Task: estimate the r2SCAN result for Cd2OTe (space group I-42d) ((001)-plane biaxial strain: +1.5%).
Answer: V/N 23.9 Å³ per atom

Q: What does r2SCAN give for SrO3 (space group Aea2)?
A: The ΔE_f is -1.56 eV/atom.

Q: What does PBEsol give for Sc4InN2S (space group P-6m2) (keeping the Sc4InC2S lattice)?
A: The density of electronic states g(E) within roughly 0.2 eV on either side of the Fermi level is 0.482 states/eV per atom.

Q: What does HSE06 give for CoPt2Ni2 (space group I4mm)?
A: The net magnetization is 0.99 Bohr magnetons per atom.

Q: What does BEEF-vdW give for SrCa3Cu (space group Pm-3m)?
A: The aggregate compressional wave velocity V_P is 3.902 km s⁻¹, the speed of sound (shear waves, polycrystal) is 2.269 km s⁻¹ and the Debye temperature from elastic constants is 219.8 K.

Task: estimate the PET-OMat-S (machine-learned potential) result for ZrHfRu (space group I4mm).
Answer: lowest optical-branch frequency at the BZ center (negative for an imaginary mode) 128.5 cm^-1

Task: estimate the MS2 result for CsCl-type RuSi (uniaxial strain ε = -2.4% along [111]).
Answer: density of electronic states g(E) within roughly 0.2 eV on either side of the Fermi level 0.110 states/eV per atom

Task: estimate the PBEsol result for TiHf2CN2 (space group I4mm) (keeping the TiNb2CN2 lattice).
Answer: c-axis resistivity scaling figure of merit (ρ_0λ) 12.38 10⁻¹⁶ Ω m²